ordered CdS<sub>0.25</sub>Se<sub>0.25</sub>Te<sub>0.5</sub> (I-42m, No. 121) / HSE12+SOC / calculated smallest direct gap: 1.365 eV
PtBa<sub>3</sub>O<sub>4</sub> (I4/mmm, No. 139) / evGW0@r²SCAN / calculated smallest direct gap: 2.944 eV
boron monoselenide (R-3m, No. 166), +0.8% biaxial strain in the (0001) plane / DD-r²SCANH / calculated smallest direct gap: 4.000 eV
ordered Hg<sub>0.25</sub>Cd<sub>0.75</sub>S<sub>0.75</sub>Te<sub>0.25</sub> (R3m, No. 160) / HSE06 hybrid DFT / calculated smallest direct gap: 0.218 eV